DFT results

4H-SiC (P63mc), Co on Si's site, on the hexagonal site of Si, net spin 4 μB at charge -1 and 3 μB at charge -2 by HISS (remark: the spin is unsure; such values missed their lab check) -> Franck–Condon shift dFC in charge state -1, from the geometry of charge state -2 0.30 eV, Huang–Rhys factor S for relaxation in charge state -1 from the geometry of charge state -2 3.3, effective vibrational energy ħΩ of the charge -1 state along the -1/-2 configuration coordinate 82 meV, Franck–Condon shift dFC in charge state -2, from the geometry of charge state -1 0.30 eV, Huang–Rhys factor S for relaxation in charge state -2 from the geometry of charge state -1 3.3, effective vibrational energy ħΩ of the charge -2 state along the -1/-2 configuration coordinate 82 meV
baddeleyite-type hafnium oxide, hafnium vacancy defect, N↑ − N↓ equivalent to 0 μB at q = 0 and 1 μB at q = -1 by DFT-HSE06 (remark: a lower electronic state was found; such values missed their lab check) -> Franck–Condon shift dFC in charge state 0, from the geometry of charge state -1 2.39 eV, Franck–Condon shift dFC in charge state -1, from the geometry of charge state 0 3.93 eV
silicon, substitutional platinum impurity, N↑ − N↓ equivalent to 0 μB at q = +2 and 1 μB at q = +1 by DFT-r2SCAN (remark: one charge would lose its carrier to a band; such values missed their lab check) -> Franck–Condon shift dFC in charge state +2, from the geometry of charge state +1 0.09 eV, Huang–Rhys factor S for relaxation in charge state +2 from the geometry of charge state +1 6.1, effective vibrational energy ħΩ of the charge +2 state along the +2/+1 configuration coordinate 15 meV, Franck–Condon shift dFC in charge state +1, from the geometry of charge state +2 0.04 eV, Huang–Rhys factor S for relaxation in charge state +1 from the geometry of charge state +2 2.4, effective vibrational energy ħΩ of the charge +1 state along the +2/+1 configuration coordinate 16 meV
beta-silicon nitride (P63/m), interstitial iron atom, μ_tot(q = 0) = 2 μB, μ_tot(q = -1) = 3 μB, q = 0 in a metastable atomic configuration by HISS (remark: a lower electronic state was found; such values missed their lab check) -> Franck–Condon shift dFC in charge state 0, from the geometry of charge state -1 1.14 eV, Huang–Rhys factor S for relaxation in charge state 0 from the geometry of charge state -1 32, effective vibrational energy ħΩ of the charge 0 state along the 0/-1 configuration coordinate 30 meV, Franck–Condon shift dFC in charge state -1, from the geometry of charge state 0 0.88 eV, Huang–Rhys factor S for relaxation in charge state -1 from the geometry of charge state 0 27, effective vibrational energy ħΩ of the charge -1 state along the 0/-1 configuration coordinate 27 meV
α-quartz SiO2 (P3221), interstitial O, net spin 0 μB at charge 0 and 1 μB at charge -1 by DD-r2SCAN (remark: a lower electronic state was found; from an extrapolated curve; such values missed their lab check) -> Franck–Condon shift dFC in charge state -1, from the geometry of charge state 0 6.15 eV
β-gallium oxide (C2/m), arsenic-on-oxygen substitution, O site in a shell of 3 Ga, mean radius 1.87 Å, charge states +1 and 0 with net moments of 0 μB and 1 μB respectively, the 0 state being metastable by DD-r2SCAN (remark: one charge is never the lowest (negative U); such values missed their lab check) -> Franck–Condon shift dFC in charge state +1, from the geometry of charge state 0 1.89 eV, Huang–Rhys factor S for relaxation in charge state +1 from the geometry of charge state 0 35, effective vibrational energy ħΩ of the charge +1 state along the +1/0 configuration coordinate 50 meV, effective vibrational energy ħΩ of the charge 0 state along the +1/0 configuration coordinate 31 meV
hexagonal lanthanum oxide (P-3m1), oxygen vacancy defect, 6-fold La-coordinated O site, mean distance 2.73 Å, total magnetic moment 0 μB for q = 0 and 1 μB for q = -1 by DD-r2SCAN (remark: one charge is never the lowest (negative U); such values missed their lab check) -> Franck–Condon shift dFC in charge state 0, from the geometry of charge state -1 1.03 eV, Huang–Rhys factor S for relaxation in charge state 0 from the geometry of charge state -1 30, effective vibrational energy ħΩ of the charge 0 state along the 0/-1 configuration coordinate 29 meV, effective vibrational energy ħΩ of the charge -1 state along the 0/-1 configuration coordinate 28 meV
gallium nitride, tin–vacancy defect pair (Sn_Ga–Vac_N), N↑ − N↓ equivalent to 1 μB at q = +1 and 0 μB at q = 0 by DFT-HSE06 (remark: such values missed their lab check) -> Franck–Condon shift dFC in charge state +1, from the geometry of charge state 0 0.75 eV, Huang–Rhys factor S for relaxation in charge state +1 from the geometry of charge state 0 35, effective vibrational energy ħΩ of the charge +1 state along the +1/0 configuration coordinate 18 meV, Franck–Condon shift dFC in charge state 0, from the geometry of charge state +1 0.71 eV, Huang–Rhys factor S for relaxation in charge state 0 from the geometry of charge state +1 27, effective vibrational energy ħΩ of the charge 0 state along the +1/0 configuration coordinate 22 meV
bixbyite In2O3 (Ia-3), Li on In's site, on the In site with 6 O neighbours at a mean 2.19 Å, net spin 1 μB at charge +1 and 0 μB at charge 0 by HISS (remark: the same atoms are lower as another defect; such values missed their lab check) -> Franck–Condon shift dFC in charge state +1, from the geometry of charge state 0 0.90 eV, Huang–Rhys factor S for relaxation in charge state +1 from the geometry of charge state 0 26, effective vibrational energy ħΩ of the charge +1 state along the +1/0 configuration coordinate 30 meV, Franck–Condon shift dFC in charge state 0, from the geometry of charge state +1 1.32 eV, Huang–Rhys factor S for relaxation in charge state 0 from the geometry of charge state +1 40, effective vibrational energy ħΩ of the charge 0 state along the +1/0 configuration coordinate 30 meV
sapphire (alumina), calcium-on-aluminum substitution, N↑ − N↓ equivalent to 1 μB at q = 0 and 0 μB at q = -1 by DFT-r2SCAN (remark: from an extrapolated curve; such values missed their lab check) -> Franck–Condon shift dFC in charge state 0, from the geometry of charge state -1 0.53 eV, Huang–Rhys factor S for relaxation in charge state 0 from the geometry of charge state -1 7.2
germanium, substitutional cobalt impurity, N↑ − N↓ equivalent to 0 μB at q = +1 and 1 μB at q = 0 by DFT-HSE06 (remark: may be a broken-symmetry spin state; one charge would lose its carrier to a band; this level is far from its measurements; such values missed their lab check) -> Franck–Condon shift dFC in charge state +1, from the geometry of charge state 0 0.03 eV, Huang–Rhys factor S for relaxation in charge state +1 from the geometry of charge state 0 1.7, effective vibrational energy ħΩ of the charge +1 state along the +1/0 configuration coordinate 18 meV, Franck–Condon shift dFC in charge state 0, from the geometry of charge state +1 0.03 eV, Huang–Rhys factor S for relaxation in charge state 0 from the geometry of charge state +1 1.7, effective vibrational energy ħΩ of the charge 0 state along the +1/0 configuration coordinate 19 meV
ordered Hf0.5Zr0.5O2 (Pc), tungsten-on-hafnium substitution, N↑ − N↓ equivalent to 2 μB at q = -2 and 1 μB at q = -3 by DFT-r2SCAN (remark: one charge is never the lowest (negative U); from an extrapolated curve; such values missed their lab check) -> Franck–Condon shift dFC in charge state -3, from the geometry of charge state -2 1.15 eV, Huang–Rhys factor S for relaxation in charge state -3 from the geometry of charge state -2 57
zincblende Si0.5Ge0.5, boron–vacancy defect pair (B_Si–Vac_Ge), alloy with ordered site occupancy, spin-only moment 1 μ_B at charge state 0, 0 μ_B at charge state -1 by HISS (remark: the same atoms are lower as another defect; the spin is unsure; such values missed their lab check) -> Franck–Condon shift dFC in charge state 0, from the geometry of charge state -1 0.41 eV, Huang–Rhys factor S for relaxation in charge state 0 from the geometry of charge state -1 27, effective vibrational energy ħΩ of the charge 0 state along the 0/-1 configuration coordinate 15 meV, Franck–Condon shift dFC in charge state -1, from the geometry of charge state 0 0.31 eV, Huang–Rhys factor S for relaxation in charge state -1 from the geometry of charge state 0 22, effective vibrational energy ħΩ of the charge -1 state along the 0/-1 configuration coordinate 14 meV
monoclinic ZrO2 (P21/c), Ge on Zr's site, net spin 0 μB at charge 0 and 1 μB at charge -1 by DFT-HSE06 (remark: one charge is never the lowest (negative U); from an extrapolated curve; such values missed their lab check) -> Franck–Condon shift dFC in charge state -1, from the geometry of charge state 0 1.67 eV, Huang–Rhys factor S for relaxation in charge state -1 from the geometry of charge state 0 52
InGaZnO4 (P2/m), vanadium (V, which isn't a vacancy) on Ga's site, with its cations ordered, net spin 1 μB at charge +1 and 2 μB at charge 0 by DFT-HSE06 (remark: such values missed their lab check) -> Franck–Condon shift dFC in charge state +1, from the geometry of charge state 0 1.21 eV, Huang–Rhys factor S for relaxation in charge state +1 from the geometry of charge state 0 33, effective vibrational energy ħΩ of the charge +1 state along the +1/0 configuration coordinate 33 meV, Franck–Condon shift dFC in charge state 0, from the geometry of charge state +1 1.27 eV, Huang–Rhys factor S for relaxation in charge state 0 from the geometry of charge state +1 36, effective vibrational energy ħΩ of the charge 0 state along the +1/0 configuration coordinate 31 meV
hafnon (hafnium silicate), hafnium vacancy defect, N↑ − N↓ equivalent to 1 μB at q = -3 and 0 μB at q = -4 by DFT-HSE06 (remark: one charge is never the lowest (negative U); such values missed their lab check) -> Franck–Condon shift dFC in charge state -3, from the geometry of charge state -4 0.93 eV, Huang–Rhys factor S for relaxation in charge state -3 from the geometry of charge state -4 21, effective vibrational energy ħΩ of the charge -3 state along the -3/-4 configuration coordinate 35 meV, Franck–Condon shift dFC in charge state -4, from the geometry of charge state -3 1.54 eV, Huang–Rhys factor S for relaxation in charge state -4 from the geometry of charge state -3 32, effective vibrational energy ħΩ of the charge -4 state along the -3/-4 configuration coordinate 43 meV